DFT results

CuAlGeS4 (I-4)
functional: HSE
computed E_g^dir: 3.08 eV